WAu3 [Fm-3m] / PET-OMat-S (machine-learned potential) (remark: doubtful: the cell and its end members may not have kept one structure) / energy of mixing from W and Au in the Im-3m structure: 507.7 meV/atom